At the r²SCAN+rVV10 level, the reaction SiH2Cl* + H* → SiH2* + HCl(g) (elimination from an adsorbed fragment; the group's Cl leaves with the other site's H) at an atom of a step's edge and the lower terrace's nearest (C-SiH2Cl and Si-H) on otherwise H-passivated 4H-SiC(0001) surface with bilayer-high steps (surface cell area 2.62 nm²) (remark: the reference surface relaxed to a lower form) shows a TS distance between the Cl and H atoms that become bonded of 1.71 angstrom, a transition-state interatomic distance of the Si–Cl bond broken in the reaction of 2.84 angstrom, a transition-state interatomic distance of the Si–H bond broken in the reaction of 1.92 angstrom and a lower limit of the transition-state imaginary frequency of 877 1/cm. At the r²SCAN+rVV10 level, the reaction Cl* + H* → HCl(g) (recombinative desorption) at neighbouring atoms of two dimers in one row (Si-Cl and Si-H) on Si(001)-(2×1):H with one Ge atom in the nearest like top-layer position not directly bonded to the reaction site, which is itself not part of the H coverage (surface cell area 2.36 nm²) (remark: the saddle may be that of another motion) shows a TS distance between the Cl and H atoms that become bonded of 1.29 angstrom, a transition-state interatomic distance of the Si–H bond broken in the reaction of 5.27 angstrom, a transition-state interatomic distance of the Si–Cl bond broken in the reaction of 2.80 angstrom and a lower limit of the transition-state imaginary frequency of 147 1/cm. According to r²SCAN+rVV10, the reaction AlCl3(g) + H* → AlCl2* + HCl(g) (exchange with a surface group; the molecule's Cl atom bonds to the surface group's H atom, and the rest of the molecule stays on the surface) at a surface Al atom on H-covered AlN(0001) (H on three top atoms in four, 1.00 nm² cell) has a TS distance between the Cl and H atoms that become bonded of 1.45 angstrom, a transition-state interatomic distance of the Al–H bond broken in the reaction of 2.33 angstrom, a transition-state interatomic distance of the Al–Cl bond broken in the reaction of 2.49 angstrom and a lower limit of the transition-state imaginary frequency of 442 1/cm. At the r²SCAN+rVV10 level, the reaction Cl* + H* → HCl(g) (recombinative desorption) at neighbouring atoms of two dimers in one row (Ge-Cl and Ge-H) on otherwise clean Si<sub>0.75</sub>Ge<sub>0.25</sub>(001)-2×1 with its in-plane lattice constant fixed to that of Si (strain −1.0%) (surface cell area 2.36 nm²) (remark: one random arrangement of the alloy; the saddle may be that of another motion) shows a TS distance between the Cl and H atoms that become bonded of 1.29 angstrom, a transition-state interatomic distance of the Ge–H bond broken in the reaction of 3.58 angstrom, a transition-state interatomic distance of the Ge–Cl bond broken in the reaction of 2.85 angstrom and a lower limit of the transition-state imaginary frequency of 216 1/cm. At the r²SCAN+rVV10 level, the reaction Cl* + H* → HCl(g) (recombinative desorption) at neighbouring atoms of two dimers in one row (Ge-Cl and Ge-H) on otherwise clean Ge(001)-(2×1) with the first atom dimerised to one Sn atom (surface cell area 2.56 nm²) shows a TS distance between the Cl and H atoms that become bonded of 1.45 angstrom, a transition-state interatomic distance of the Ge–H bond broken in the reaction of 2.03 angstrom, a transition-state interatomic distance of the Ge–Cl bond broken in the reaction of 2.61 angstrom and a lower limit of the transition-state imaginary frequency of 128 1/cm. According to r²SCAN+rVV10, the reaction SiH2Cl* + H* → SiH2* + HCl(g) (elimination from an adsorbed fragment; the group's Cl leaves with the other site's H) at neighbouring atoms of two dimers in one row (Ge-SiH2Cl and Ge-H) on otherwise H-covered Ge(001)-2×1 (2.56 nm² cell) has a TS distance between the Cl and H atoms that become bonded of 1.38 angstrom, a transition-state interatomic distance of the Si–Cl bond broken in the reaction of 3.08 angstrom, a transition-state interatomic distance of the Ge–H bond broken in the reaction of 2.18 angstrom and a lower limit of the transition-state imaginary frequency of 102 1/cm. At the r²SCAN+rVV10 level, the reaction Cl* + H* → HCl(g) (recombinative desorption) at the two atoms of one dimer (Si-Cl and Sn-H) on otherwise unpassivated Si(001)-(2×1) (surface cell area 2.36 nm²) shows a TS distance between the Cl and H atoms that become bonded of 1.47 angstrom, a transition-state interatomic distance of the Sn–H bond broken in the reaction of 2.18 angstrom, a transition-state interatomic distance of the Si–Cl bond broken in the reaction of 2.37 angstrom and a lower limit of the transition-state imaginary frequency of 377 1/cm. According to r²SCAN+rVV10, the etch step HCl(g) → Cl (on 1 Ti) + H (on 1 Si and 1 Ti) (HCl breaking its H-Cl bond) on bare C54-TiSi2(001) (surface unit cell of 1.57 nm²) (remark: the surface is metastable, as it has a lower form) has a chlorine-hydrogen distance in the transition-state geometry, for the bond that breaks of 1.30 angstrom and a lower limit of the imaginary vibrational frequency at the transition state of 145 1/cm.